First-principles data

Calculations on SnWO$_5$ in No. 8 with PET-OMat-S (machine-learned potential) (remark: doubtful; without LO-TO splitting) yield a top optical phonon of 862 cm⁻¹.
With r2SCAN, we obtain for MgGeN$_2$ in No. 160 a lowest optical phonon at the zone centre (negative if imaginary) of 161.4 cm⁻¹, a mean lattice thermal conductivity at 300 K of 51.89 W/(m K), a lattice thermal conductivity across the c axis at 300 K of 58.99 W/(m K), a lattice thermal conductivity along the c axis at 300 K of 37.69 W/(m K) and a mean lattice thermal conductivity at 300 K with a single isotope of each element of 58.92 W/(m K).
With r2SCAN, we obtain for ordered Cd$_{0.75}$Hg$_{0.25}$S in No. 38 (remark: without LO-TO splitting) a top optical phonon of 295 cm⁻¹.
With LDA, we obtain for Au$_2$Sn in No. 129 a volume of 20 Å³ per atom.
With PBEsol+DMFT, we obtain for Na$_2$CoO$_2$ in No. 166 a largest lasting moment of a d shell in the paramagnet of 2.899 μB and a largest instantaneous moment of a d shell of 2.935 μB.
With r2SCAN, we obtain for ordered Sn$_{0.375}$Ge$_{0.25}$Si$_{0.375}$ in No. 156 (0.5 GPa) a lowest optical phonon at the zone centre (negative if imaginary) of 35.98 cm⁻¹.
With r2SCAN, we obtain for Ca$_2$BiBr in No. 166 (+2% axial strain in the [0001] direction) an energy relative to the unstrained cell of 1.179 meV/atom and a uniaxial stress, positive in tension of 0.580 GPa.
With HLE17, we obtain for NbW in Cmm2 a density of states within about 0.2 eV of the Fermi level of 0.649 states/eV per atom.